crystal & symmetry & case & functional & remark & smallest-magnitude principal value of the ⁷⁵As hyperfine tensor [MHz] & intermediate-magnitude principal value of the ⁷⁵As hyperfine tensor [MHz] & ⁷⁵As A-tensor principal value A$_{3}$ (ordered by increasing magnitude) [MHz] \\
\hline
zinc-blende GaAs & F-43m & interstitial W, charge +1, spin 1/2, about C3v symmetry, nucleus: As with 4 Ga at 2.37 to 2.46 Å, 5.11 Å from the atom with the most spin & HSE06 & the isotropic part lacks core polarization; in a test radical the isotropic part was over 25% off the all-electron value & 52.2 & 52.2 & 89.1 \\